Simulation summary

Task: estimate the DFT (PBE) result for rutile zinc difluoride.
Answer: lowest optical phonon frequency at Γ (imaginary shown as negative) 71.41 cm^-1, ⟨ε∞⟩ 2.567 and orientationally averaged refractive index in the long-wavelength limit 1.602
When it is measured, the refractive index is 1.497 (rutile, single crystal).

Task: estimate the DFT (PBEsol) result for B1 aluminum nitride (biaxially strained by -3% in the (001) plane, cell otherwise fixed).
Answer: lowest optical phonon frequency at Γ (imaginary shown as negative) 459.7 cm^-1

Q: What does MACE-MPA-0 (machine-learned potential) give for MgAl2HfO6 (R32)?
A: The lowest optical phonon frequency at Γ (imaginary shown as negative) is -192.2 cm^-1.

Q: What does MACE-MPA-0 (machine-learned potential) give for CdHgSe2 (P3m1, No. 156)?
A: The lowest optical phonon frequency at Γ (imaginary shown as negative) is 28.63 cm^-1.